Computed values

scalar-relativistic r²SCAN predicts that a free pair of neutral carbon and gallium atoms (lowest electronic state found, classical scattering, repulsive part of the potential, Ga projectile on a stationary C target, lab-frame energy) (remark: not checked against measurements) has an elastic stopping cross section at 680 eV of 359 eV Å², an elastic stopping cross section at 2041 eV of 590 eV Å², an elastic stopping cross section at 6805 eV of 932 eV Å² and an elastic stopping cross section at 20415 eV of 1160 eV Å².